Simulation summary

Within r2SCAN+U, NiV3(PO4)6 (space group P1, #1) is found to have an elastic constant (C45) of -4.0 GPa, an elastic constant (C46) of -5.6 GPa and an elastic constant (C56) of -8.4 GPa.
Within r²SCAN, CuIn5S8 (space group C2, #5) is found to have an elastic constant (C44) of 25.6 GPa, an elastic constant (C55) of 8.5 GPa, an elastic constant (C66) of 25.9 GPa, an elastic constant (C15) of -0.6 GPa, an elastic constant (C25) of 0.0 GPa and an elastic constant (C35) of 0.4 GPa.